The (V<sub>P</sub> + V<sub>In</sub>) complex in zinc-blende indium phosphide (F-43m) (charge 0, atom: P with 3 In at 2.52 to 2.54 Å, 2.2 Å from the defect) was studied in PBEsol ΔSCF on r2SCAN geometries (remark: such values missed their lab check, which had only other elements; one k-point can split like atoms by about 0.3 eV), where its core-level P 2p binding-energy shift (relative to the perfect crystal) equals -0.56 eV.
The (P<sub>Si</sub> + F<sub>O</sub>) complex in alpha-quartz silica (charge 0, atom: P with 3 O at 1.60 to 1.64 Å, part of the defect) was studied in PBEsol ΔSCF on r2SCAN geometries (remark: such values missed their lab check, which had only other elements), where its core-level P 2p binding-energy shift (relative to P on Si's site at charge +1) equals -3.94 eV.
Within PBEsol ΔSCF on r2SCAN geometries, a P<sub>O</sub> center in wurtzite zinc oxide (P6<sub>3</sub>mc) (charge -1, atom: P with 4 Zn at 2.21 Å, part of the defect) (remark: such values missed their lab check, which had only other elements) is found to have a core-level P 2p binding-energy shift (relative to P on Zn's site at charge +3) of -8.14 eV.
Within HSE06 ΔSCF on r2SCAN geometries, a P<sub>Si</sub> center in sinoite (disilicon dinitride oxide) (charge -1, atom: P with 1 O at 1.61 Å and 2 N at 1.76 to 1.78 Å, part of the defect) (remark: such values missed their lab check, which had only other elements) is found to have a core-level P 2p binding-energy shift (relative to P on Si's site at charge +1) of -3.90 eV.
A P atom (bonded to 4 In at 2.55 to 2.56 Å; 8.0 Å into the InP from the interface) in a stack of Al2O3 on In-terminated InP(001) was studied in r2SCAN ΔSCF on HSE06 geometries (remark: atoms' shifts narrowly missed their lab check; one small model of the interface), where its core-level P 2p binding-energy shift (relative to the mean line inside the InP) equals 0.02 eV.
The (P<sub>Ge</sub> + As<sub>Ge</sub>) complex in diamond-cubic germanium (Fd-3m) (at the measured lattice, charge 0, atom: P with 3 Ge at 2.33 to 2.34 Å, part of the defect) was studied in HSE06 ΔSCF on r2SCAN geometries (remark: such values missed their lab check, which had only other elements; one k-point can split like atoms by about 0.3 eV), where its core-level P 2p binding-energy shift (relative to P on Ge's site at charge +1) equals -1.51 eV.
P on N's site next to interstitial H in wurtzite GaN (P63mc) (charge -1, atom: P with 4 Ga at 2.20 to 2.25 Å, part of the defect) was studied in r2SCAN ΔSCF (remark: such values missed their lab check, which had only other elements), where its core-level P 2p binding-energy shift (relative to P on Ga's site at charge +2) equals -6.58 eV, its initial-state part of the P 2p shift (relative to P on Ga's site at charge +2) equals -6.09 eV and its final-state (screening) part of the P 2p shift (relative to P on Ga's site at charge +2) equals -0.49 eV.
The (P<sub>Si</sub> + C<sub>Si</sub>) complex in β-silicon nitride (P6<sub>3</sub>/m) (charge -1, atom: P with 4 N at 1.54 to 1.69 Å, part of the defect) was studied in r2SCAN ΔSCF (remark: such values missed their lab check, which had only other elements), where its core-level P 2p binding-energy shift (relative to P on Si's site at charge +1) equals -1.92 eV, its initial-state part of the P 2p shift (relative to P on Si's site at charge +1) equals -1.97 eV and its final-state (screening) part of the P 2p shift (relative to P on Si's site at charge +1) equals 0.05 eV.
Within r2SCAN ΔSCF, N on C's site next to P on Si's site in 4H-SiC (P63mc) (4H polytype, charge 0, on the C site with 4 Si at 1.88 to 1.90 Å and the Si site with 4 C at 1.88 to 1.89 Å, atom: P with 3 C at 1.80 to 1.81 Å and 3 Si at 2.50 to 2.52 Å, part of the defect) (remark: such values missed their lab check, which had only other elements) is found to have a core-level P 2p binding-energy shift (relative to P on Si's site at charge +1) of -2.17 eV, an initial-state part of the P 2p shift (relative to P on Si's site at charge +1) of -1.87 eV and a final-state (screening) part of the P 2p shift (relative to P on Si's site at charge +1) of -0.30 eV.
The (P<sub>Si</sub> + B<sub>Ge</sub>) complex in zinc-blende Si<sub>0.5</sub>Ge<sub>0.5</sub> (an ordered alloy, charge 0, atom: P with 1 B at 2.07 Å and 3 Ge at 2.43 to 2.44 Å, part of the defect) was studied in PBEsol ΔSCF on r2SCAN geometries (remark: such values missed their lab check, which had only other elements; one k-point can split like atoms by about 0.3 eV), where its core-level P 2p binding-energy shift (relative to P on Ge's site at charge +1) equals -0.40 eV.
Within HSE06 ΔSCF on r2SCAN geometries, the (V<sub>S</sub> + P<sub>S</sub>) complex in 2H-molybdenum disulfide (2H polytype, at the measured lattice, charge -1, atom: P with 3 Mo at 2.40 to 2.46 Å and 2 S at 3.07 to 3.09 Å, part of the defect) (remark: such values missed their lab check, which had only other elements) is found to have a core-level P 2p binding-energy shift (relative to P on S's site at charge -1) of 0.04 eV.
A P<sub>O</sub> center in beta-gallium oxide (C2/m) (charge +1, on the O site with 3 Ga at 1.84 to 1.94 Å, atom: P with 1 O at 1.74 Å and 3 Ga at 2.22 to 2.24 Å, part of the defect) was studied in HSE06 ΔSCF on r2SCAN geometries (remark: such values missed their lab check, which had only other elements), where its core-level P 2p binding-energy shift (relative to P on Ga's site at charge +2) equals -4.54 eV.
A P<sub>Ga</sub> center in zinc-blende gallium phosphide (charge 0, atom: P with 3 P at 2.22 Å, part of the defect) was studied in PBEsol ΔSCF on r2SCAN geometries (remark: such values missed their lab check, which had only other elements), where its core-level P 2p binding-energy shift (relative to the perfect crystal) equals 1.18 eV.
A P<sub>Al</sub> center in α-alumina (charge -2, atom: P with 3 O at 1.93 to 1.94 Å and 1 Al at 2.51 Å, part of the defect) was studied in r2SCAN ΔSCF (remark: such values missed their lab check, which had only other elements), where its core-level P 2p binding-energy shift (relative to P on Al's site at charge +2) equals -7.55 eV, its initial-state part of the P 2p shift (relative to P on Al's site at charge +2) equals -7.65 eV and its final-state (screening) part of the P 2p shift (relative to P on Al's site at charge +2) equals 0.10 eV.